Calculated properties

Crystal & Space group & Case & Functional & Result & observed \\
\hline
Au2Bi3Ca3 & Cmcm & - & r2SCAN+rVV10 & minimum gold–bismuth bond distance d_min 2.85 Å; minimum calcium–gold bond distance d_min 3.16 Å & - \\
In2Pd4Sr3 & C2/m & - & r2SCAN & Drude plasma energy ħΩ_p 4.24 eV; RMS Fermi velocity 6.07 ×10⁵ m/s; figure of merit ρ0λ 17.6 ×10⁻¹⁶ Ω m²; minimum plasma energy ħω_p 2.66 eV; largest intraband plasma frequency 5.62 eV; ρλ product along the best axis 10.8 ×10⁻¹⁶ Ω m² & - \\
In4Se7Sn & Pc & - & r2SCAN+rVV10 & per-atom electron population of the occupied In(5s) states 1.0; centre of gravity of the occupied In 5s states with respect to the top of the valence band -5.81 eV; per-atom electron population of the occupied In(5p) states 1.6; per-atom electron population of the occupied Sn(5s) states 1.9; centre of gravity of the occupied Sn 5s states with respect to the top of the valence band -5.11 eV; per-atom electron population of the occupied Sn(5p) states 1.7 & - \\
CuSeTe & Pnma & - & HSE06 & calculated energy band gap 0.00 eV & CuSeTe (phase not stated): band gap = 0 eV (a metal, no gap) \\
AgDyTe2 & P-42_1m & - & r2SCAN+rVV10 & minimum silver–tellurium bond distance d_min 2.88 Å; minimum dysprosium–tellurium bond distance d_min 3.01 Å & - \\
AlO4P & P2_1 & - & r2SCAN & mean atoms-in-molecules (AIM) basin volume for Al 3.5 Å3; mean atoms-in-molecules (AIM) basin volume for P 2.7 Å3; mean atoms-in-molecules (AIM) basin volume for O 19.2 Å3 & - \\
AgLa2Pd9 & P4/mmm & - & r2SCAN & average QTAIM charge of La 1.47 e; average QTAIM charge of Pd -0.34 e; average QTAIM charge of Ag 0.15 e & - \\
Er3PrS6 & P2_1/m & - & r2SCAN shifted to the HSE06 gap & refractive index n (λ → ∞) 2.49; optical permittivity ε_opt 6.22; n(589 nm) 2.67; birefringence in the long-wavelength limit 0.024; Δn at 589 nm 0.035; direct absorption onset at α = 1 μm⁻¹ 2.46 eV & - \\
Ag2Zn4Zr3 & P-3m1 & - & r2SCAN & 11 component of the elastic stiffness tensor in Voigt notation 191 GPa; 12 component of the elastic stiffness tensor in Voigt notation 78.2 GPa; 13 component of the elastic stiffness tensor in Voigt notation 64.8 GPa; 33 component of the elastic stiffness tensor in Voigt notation 214 GPa; 44 component of the elastic stiffness tensor in Voigt notation 21.0 GPa; 14 component of the elastic stiffness tensor in Voigt notation 23.5 GPa & - \\
CaGeTe2 & R-3m & - & r2SCAN+rVV10 & calculated minimum direct band gap 1.75 eV; calculated E_gap with SO coupling 1.52 eV & - \\
CaN2Si & I-42d & - & r2SCAN & density of states effective mass for electrons 6.1 m_0; effective density of states in the conduction band at 300 K 3.8e+20 cm⁻³; energy distance from the lowest conduction band to the next 0.51 eV; hole mass 1.7 m_0; hole DOS effective mass 3.5 m_0; effective density of states in the valence band at 300 K 1.7e+20 cm⁻³ & - \\
D03 Mg3Y & Fm-3m & - & r2SCAN & 11 component of the elastic stiffness tensor in Voigt notation 63.0 GPa; 12 component of the elastic stiffness tensor in Voigt notation 32.5 GPa; 44 component of the elastic stiffness tensor in Voigt notation 46.2 GPa & - \\
Cs2U2O7 & C2/m & - & r2SCAN shifted to the HSE06 gap & direct absorption onset at α = 1 μm⁻¹ 3.83 eV; calculated energy difference ΔE (absorption onset minus band gap) 0.31 eV; direct absorption onset at α = 10 μm⁻¹ 4.00 eV; 589 nm absorption coefficient due to k-conserving transitions 0.00 per μm; η_max of an ideal 0.5 μm thick solar cell (direct transitions only) 0.3 % & - \\
BaGa4Te7 & Pmn2_1 & - & r2SCAN+rVV10 & m*h,b 0.31 m_0; hole eff. mass (a direction) 2.6 m_0; c-axis hole mass mh,c 3.1 m_0 & - \\
La2Rh4GaSn3 & P-4m2 & 119Sn Mössbauer spectrum & r2SCAN & average Mössbauer isomer shift (IS) referenced to CaSnO3 or SnO2 1.67 mm/s & - \\
B2O6SiSr & R-3 & - & r2SCAN & absolute value of the nuclear quadrupole coupling constant of oxygen 5.21 MHz; frequency of the uppermost O NQR line 1.41 MHz & - \\
Y4NS3 & I4/mmm & - & r2SCAN & electric field gradient (EFG) Vzz at nitrogen nuclei -3.56 ×10²¹ V/m²; EFG asymmetry parameter η at the N site 0.00; absolute value of the nuclear quadrupole coupling constant of nitrogen 1.76 MHz; frequency of the uppermost N NQR line 1.32 MHz & - \\
C3OS3Y8 & R-3m & - & r2SCAN & L* value 62; a* (CIELAB colour) -2; CIE b* 1; CIELAB chroma C* 2 & - \\
Ba2Sn & Fm-3m & - & r2SCAN & energy offset between the first and second valence bands 0.00 eV & - \\
CuGa3La4 & P4/mmm & - & r2SCAN & real part of the dielectric function at 633 nm -3.8; dielectric loss factor ε″ at 633 nm wavelength 25 & - \\
Fe6Ni5Rh & Cmmm & - & r2SCAN & Rh magnetic moment 0.66 μ_B & - \\
In7LaMg5 & Imm2 & - & r2SCAN & per-atom electron population of the occupied In(5p) states 2.4; band center ε_5p − EF of occupied In states -2.94 eV & - \\
Ba2HgO6Te & C2/m & - & r2SCAN & formation energy -1.93 eV/atom & - \\
AlLaPdPt & R3m & - & r2SCAN & bulk elastic modulus 100 GPa & - \\